| Crystal | System | Method | Remark | Result |
|---|---|---|---|---|
| α-cristobalite SiO₂(101) with a single-silanol density of 4.9 nm⁻² | band of the O-H stretch of hydrogen-bonded OH bonded to Si (the lower in wavenumber of 2 such; one mode per cell) at the reacting site after the step Mg-O-H* + Hf(NMe2)4 → Mg-O-Hf(NMe2)3* + HNMe2 (earlier: MgCp2 binds at O-H and loses Cp as CpH, then H2O replaces the grafted group's Cp with OH, releasing CpH), 1.6 nm² supercell | rev-vdW-DF2 | the product may have lower forms | mean internuclear distance r of the bonds taking part in the stretch 1.027 angstrom |
| SiH₂F₂ on Si-terminated HfSi(210) (b < c < a setting) | - | RPBE//rev-vdW-DF2 | the same calculation in rev-vdW-DF2 missed its lab check; some starts fell apart, so it may be short-lived | adsorbate binding energy (negative = attractive) -0.69 eV; formation energy (gas-phase references: HF, SiH₄, H₂) -2.91 eV |
| one Nb atom on free-standing monolayer 1T-HfSe2 with one Se vacancy in the upper face | - | r2SCAN+rVV10 | this method missed its lab check; may not be converged | saddle-point energy for permeation through the sheet, relative to an adatom on the pristine sheet 1.71 eV |
| an O vacancy holding one H in amorphous SnO2 | - | DD-PBE0 | a learned potential made the glass; not checked against measurements; some of its traps are shallow in r2SCAN, and may ionise in a larger cell; at some sites another trap is over 1 eV lower | spread (1σ) of the +1/-1 defect transition level over sites 0.45 eV; σ[ε(+1/-1)] over sites, any downhill hops included for each charge state 0.50 eV |